Computed values

Hg2AgAcF8 in I-4m2, No. 119 by r²SCAN → shortest Hg–F bond length 2.42 angstrom, shortest Ac–F bond length 2.50 angstrom, shortest Ag–F bond length 2.55 angstrom